Computed values

Crystal & Symmetry & Case & Functional & Remark & Result \\
\hline
orthorhombic Mg$_2$Au & Pnma & neutral magnesium-site vacancy (site 1 of 2), 24 atoms per supercell & DFT (PBEsol) & - & near-Fermi-level density of states (DOS, window half-width ≈ 0.4 eV) 0.344 states/eV per atom \\
monoclinic Ga$_4$Al$_3$P$_4$As$_3$ & Cm & - & DFT-LDA & - & computed maximum bandgap in the neighbourhood of the Fermi energy 1.349 eV; computed energy gap between occupied and unoccupied states 1.349 eV \\
Ta3Sn & Pm-3n & - & DFT-LDA & - & near-Fermi-level density of states (DOS, window half-width ≈ 0.4 eV) 1.041 states/eV per atom \\
CrIrNi & - & (010)-oriented slab, thickness ≈ 8 Å, indices referred to the ordered cell, V substituted for the outermost Cr & MS1 & - & electron work function 5.12 eV \\
Fe11Si & C2/m & Co substituting for Fe (site 1 of 5), 1 in 33 & r2SCAN meta-GGA & - & a 4.027 Å; b lattice parameter 12.09 Å; c-axis lattice parameter 5.697 Å; doped-site bond distance d$_{avg}$, averaged over the 8 nearest neighbours 2.449 Å; ΔV$_{atom}$/V$_{atom}$ -0.222 % \\
tetragonal Ru$_2$CoNi$_2$Al$_5$ & P4/mmm & neutral nickel-site vacancy, 40 atoms per supercell & DFT (PBEsol) & doubtful & total magnetic moment per cell 1.598 μ_B \\
rhombohedral MgNi$_2$In$_4$ (11-20) & R-3m & 10.7 Å thick layer & WC & doubtful: it includes the strain energy of another functional's geometry & surface formation energy 1.05 J/m2 \\
Ti3Co2Au3 & P-62m & (10-10) surface, 5.9 Å film & HSEsol & - & near-Fermi-level density of states (DOS, window half-width ≈ 0.2 eV) 0.561 states/eV per atom \\